First-principles data

With LAK on r²SCAN geometries, we obtain for an O atom (bonded to 2 In, 1 Ga and 1 Zn; to 2 In and 2 Ga without the defect; 3.62 Å from the defect) at an O vacancy (charge 0; the missing O was bonded to 1 In, 1 Ga and 1 Zn; nearest metals Ga at 1.7 Å, Zn at 1.7 Å, In at 2.9 Å, Ga at 3.1 Å and Ga at 3.2 Å) in amorphous In-Ga-Zn oxide (In:Ga:Zn = 1:2:1) (remark: such values missed their lab check; a learned potential made the glass; includes a lasting rearrangement of the glass) a quadrupole coupling C_Q of ¹⁷O of -2.35 MHz.

With LAK on r²SCAN geometries, we obtain for an O atom (bonded to 2 In and 2 Ga; 3.51 Å from the defect) at an O vacancy (charge +2; the missing O was bonded to 4 In; nearest metals In at 2.2 Å, In at 2.4 Å, In at 2.6 Å, In at 2.7 Å and In at 3.5 Å) in amorphous indium gallium oxide with an atomic In:Ga ratio of 2:1 (remark: such values missed their lab check; a learned potential made the glass) a quadrupole coupling C_Q of ¹⁷O of 3.17 MHz.

With r2SCAN meta-GGA, we obtain for an O atom (bonded to 2 In and 2 Zn; 2.83 Å from the defect) at interstitial H (charge +1; as a hydroxyl; nearest metals Zn at 2.4 Å, Zn at 2.5 Å, Zn at 2.5 Å, Zn at 2.6 Å and Zn at 2.6 Å) in amorphous In-Zn oxide (In:Zn = 1:5) (remark: such values missed their lab check; a learned potential made the glass; includes a lasting rearrangement of the glass) a quadrupole coupling C_Q of ¹⁷O of 3.76 MHz and a field-gradient asymmetry η of 0.12.

With r2SCAN meta-GGA, we obtain for an O atom (bonded to 2 In and 2 Zn; 2.83 Å from the defect) at an O vacancy holding one H (charge -1; as H on metal; the missing O was bonded to 4 Zn; nearest metals Zn at 1.6 Å, Zn at 1.6 Å, Zn at 1.8 Å, Zn at 2.1 Å and Zn at 3.3 Å) in amorphous indium zinc oxide with an atomic In:Zn ratio of 1:2 (remark: such values missed their lab check; a learned potential made the glass; it may ionize in a larger cell; metals trap two of the electrons, and in HSE06 such forms are almost never as stable as charge +1) a quadrupole coupling C_Q of ¹⁷O of 2.59 MHz and a field-gradient asymmetry η of 0.56.

With r2SCAN meta-GGA, we obtain for an O atom (bonded to 3 In; 3.78 Å from the defect) at interstitial H (charge +1; as a hydroxyl; nearest metals Zn at 2.4 Å, Ga at 2.4 Å, In at 2.4 Å, In at 2.5 Å and Zn at 2.6 Å) in amorphous In-Ga-Zn-O (In:Ga:Zn = 5:1:3) (remark: such values missed their lab check; a learned potential made the glass) a quadrupole coupling C_Q of ¹⁷O of 4.50 MHz and a field-gradient asymmetry η of 0.86.

With HSE06 on r²SCAN geometries, we obtain for an O atom (bonded to 1 In and 2 Ga; 2.67 Å from the defect) at an O vacancy holding one H (charge +1; as H on metal; the missing O was bonded to 3 Ga; nearest metals Ga at 1.8 Å, Ga at 1.9 Å, Ga at 2.2 Å, Ga at 3.6 Å and Ga at 3.8 Å) in amorphous In-Ga oxide (In:Ga = 1:5) (remark: such values missed their lab check; a learned potential made the glass) a quadrupole coupling C_Q of ¹⁷O of -5.81 MHz.

With HSE06 on r²SCAN geometries, we obtain for an O atom (bonded to 2 In and 2 Zn; 2.83 Å from the defect) at two interstitial H from a split H2 (charge 0; as one H on metal and a hydroxyl; the metals nearest to either H are Zn at 1.6 Å, Zn at 1.9 Å, Ga at 2.3 Å, Zn at 2.5 Å and In at 2.7 Å) in amorphous In-Ga-Zn oxide (In:Ga:Zn = 3:1:2) (remark: such values missed their lab check; a learned potential made the glass; includes a lasting rearrangement of the glass; the sign means little, as η is near 1) a quadrupole coupling C_Q of ¹⁷O of -1.19 MHz.

With r2SCAN meta-GGA, we obtain for an O atom (bonded to 2 In and 1 Zn; 2.88 Å from the defect) at an O vacancy holding two H (charge 0; as two H on metals; the missing O was bonded to 4 In; nearest metals In at 2.1 Å, In at 2.2 Å, In at 2.3 Å, In at 2.4 Å and Ga at 3.2 Å) in amorphous In-Ga-Zn-O (In:Ga:Zn = 4:1:1) (remark: such values missed their lab check; a learned potential made the glass) a quadrupole coupling C_Q of ¹⁷O of 3.98 MHz and a field-gradient asymmetry η of 0.21.

With LAK on r²SCAN geometries, we obtain for an O atom (bonded to 3 Ga at 1.86 to 1.94 Å) in amorphous gallium zinc oxide with an atomic Ga:Zn ratio of 5:1 (melt-quench model no. 3, without defects) (remark: such values missed their lab check; a learned potential made the glass; the sign means little, as η is near 1) a quadrupole coupling C_Q of ¹⁷O of -4.81 MHz.

Calculations on an O atom (bonded to 4 Zn; 3.66 Å from the defect) at interstitial H (charge +1; as a hydroxyl; nearest metals In at 2.6 Å, In at 2.7 Å, In at 3.0 Å, In at 3.1 Å and In at 3.1 Å) in amorphous In-Zn oxide (In:Zn = 2:1) with r2SCAN meta-GGA (remark: such values missed their lab check; a learned potential made the glass; includes a lasting rearrangement of the glass) yield a quadrupole coupling C_Q of ¹⁷O of 1.85 MHz and a field-gradient asymmetry η of 0.78.

With r2SCAN meta-GGA, we obtain for an O atom (neighbours Zn at 1.90 Å (which has 4 O), Zn at 1.95 Å (4 O), Zn at 1.99 Å (4 O), In at 2.25 Å (5 O); 2.86 Å from the defect) at interstitial H (charge -1; as H on metal; nearest metals In at 1.8 Å, In at 2.7 Å, Zn at 2.9 Å, In at 2.9 Å and Zn at 3.5 Å) in amorphous indium zinc oxide with an atomic In:Zn ratio of 1:1 (remark: such values missed their lab check; a learned potential made the glass; the structure isn't a minimum in HSE06; usually not the lowest form at this charge) a quadrupole coupling C_Q of ¹⁷O of -2.55 MHz and a field-gradient asymmetry η of 0.65.

Calculations on an O atom (bonded to 2 In and 1 Zn; 2.57 Å from the defect) at interstitial H (charge +1; as a hydroxyl; nearest metals Zn at 2.4 Å, In at 2.5 Å, Zn at 2.5 Å, In at 2.6 Å and Zn at 3.0 Å) in amorphous In-Zn oxide (In:Zn = 1:3) with r2SCAN meta-GGA (remark: such values missed their lab check; a learned potential made the glass) yield a quadrupole coupling C_Q of ¹⁷O of 4.70 MHz and a field-gradient asymmetry η of 0.75.

With r²SCAN with semicore states, we obtain for an O atom (bonded to 4 Zn at 1.94 to 2.04 Å) in amorphous Ga-Zn oxide (Ga:Zn = 1:2) (defect-free, quenched sample 5) (remark: such values missed their lab check; a learned potential made the glass) a quadrupole coupling C_Q of ¹⁷O of 4.66 MHz.

With HSE06 on r²SCAN geometries, we obtain for an O atom (neighbours Zn at 1.97 Å (which has 4 O), In at 2.15 Å (5 O), In at 2.18 Å (3 O), Zn at 2.27 Å (5 O); 3.51 Å from the defect) at an O vacancy holding one H (charge -1; as H on metal; the missing O was bonded to 1 In, 1 Ga and 1 Zn; nearest metals Ga at 1.6 Å, In at 1.9 Å, Zn at 1.9 Å, Ga at 3.2 Å and In at 3.5 Å) in amorphous InGaZnO4 (cooled at 3 K/ps) (remark: such values missed their lab check; a learned potential made the glass; metals trap two of the electrons, and in HSE06 such forms are almost never as stable as charge +1; includes a lasting rearrangement of the glass) a quadrupole coupling C_Q of ¹⁷O of 3.70 MHz and a field-gradient asymmetry η of 0.31.

With LAK on r²SCAN geometries, we obtain for an O atom (bonded to 2 Ga and 1 Zn at 1.80 to 1.97 Å) in amorphous gallium zinc oxide with an atomic Ga:Zn ratio of 2:1 (melt-quench model no. 4, without defects) (remark: such values missed their lab check; a learned potential made the glass) a quadrupole coupling C_Q of ¹⁷O of 4.88 MHz.

With r²SCAN with semicore states, we obtain for an O atom (bonded to 2 Ga at 1.80 to 1.81 Å) in amorphous In-Ga-Zn-O (In:Ga:Zn = 2:3:1) (melt-quench model no. 5, without defects) (remark: such values missed their lab check; a learned potential made the glass) a quadrupole coupling C_Q of ¹⁷O of -4.82 MHz.